{"formula": "SbCl4F", "sg": "I-4", "xc": "r²SCAN+rVV10", "ρ [g/cm³]": 2.96, "energy of cohesion [eV per atom]": 2.72}
{"formula": "BaCdGe", "sg": "P63/mmc", "xc": "r²SCAN", "ρ [g/cm³]": 5.83, "energy relative to the most stable decomposition products [meV per atom]": -40, "energy of cohesion [eV per atom]": 2.91, "D(EF) [per eV per atom]": 0.09}
{"formula": "TlCrSn2Se6", "sg": "C2/m", "xc": "r²SCAN+rVV10", "ρ [g/cm³]": 5.58, "energy relative to the most stable decomposition products [meV per atom]": -2, "energy of cohesion [eV per atom]": 3.49}
{"formula": "NaAcSb2Te", "sg": "P4/nmm", "xc": "r²SCAN+rVV10", "ρ [g/cm³]": 6.81, "energy relative to the most stable decomposition products [meV per atom]": 29, "energy of cohesion [eV per atom]": 3.67, "D(EF) [per eV per atom]": 0.33}
{"formula": "KTlGe", "sg": "P42/mmc", "xc": "r²SCAN+rVV10", "ρ [g/cm³]": 5.33, "energy relative to the most stable decomposition products [meV per atom]": 308, "energy of cohesion [eV per atom]": 2.33, "D(EF) [per eV per atom]": 0.45}
{"formula": "CaN2", "sg": "Pa-3", "xc": "r²SCAN", "ρ [g/cm³]": 2.62, "energy relative to the most stable decomposition products [meV per atom]": 103, "energy of cohesion [eV per atom]": 4.43}
{"formula": "Li2PdBi", "sg": "F-43m", "xc": "r²SCAN", "ρ [g/cm³]": 7.89, "energy relative to the most stable decomposition products [meV per atom]": -14, "energy of cohesion [eV per atom]": 2.93, "D(EF) [per eV per atom]": 0.31}
{"formula": "tetragonal BaNi2As2", "xc": "r²SCAN", "ρ [g/cm³]": 6.68, "energy relative to the most stable decomposition products [meV per atom]": -7, "energy of cohesion [eV per atom]": 4.16, "D(EF) [per eV per atom]": 0.70}
{"formula": "BaHfS3", "sg": "P63/mmc", "xc": "r²SCAN", "ρ [g/cm³]": 5.36, "energy of cohesion [eV per atom]": 5.53}
{"formula": "Chevrel-phase TlMo6S8", "xc": "r²SCAN", "ρ [g/cm³]": 5.86, "energy relative to the most stable decomposition products [meV per atom]": 35, "energy of cohesion [eV per atom]": 4.74, "D(EF) [per eV per atom]": 0.67}
{"formula": "NaRh2P2", "sg": "I4/mmm", "xc": "r²SCAN", "ρ [g/cm³]": 6.32, "energy of cohesion [eV per atom]": 4.52, "D(EF) [per eV per atom]": 0.546}
{"formula": "MoNi5Al6", "sg": "P4/mmm", "xc": "r²SCAN", "ρ [g/cm³]": 6.21, "energy relative to the most stable decomposition products [meV per atom]": 44, "energy of cohesion [eV per atom]": 4.78, "D(EF) [per eV per atom]": 0.36}
{"formula": "ordered SrMg1.2Hg0.8P2", "sg": "C2/m", "xc": "r²SCAN", "ρ [g/cm³]": 4.79, "energy relative to the most stable decomposition products [meV per atom]": 32, "energy of cohesion [eV per atom]": 3.09}
{"formula": "SiO(SO4)", "sg": "C2/c", "xc": "r²SCAN+rVV10", "ρ [g/cm³]": 3.33, "energy relative to the most stable decomposition products [meV per atom]": 29, "energy of cohesion [eV per atom]": 5.11}
{"formula": "Y3Pd2Si3", "sg": "Cmcm", "xc": "r²SCAN+rVV10", "ρ [g/cm³]": 6.02, "energy relative to the most stable decomposition products [meV per atom]": 5, "energy of cohesion [eV per atom]": 5.57, "D(EF) [per eV per atom]": 0.30}
{"formula": "LuCl3", "sg": "C2/m", "experiment": "density 3.98 g/cm³ (monoclinic, 298 K, X-ray density)", "xc": "rev-vdW-DF2", "ρ [g/cm³]": 4.08, "energy relative to the most stable decomposition products [meV per atom]": -1051}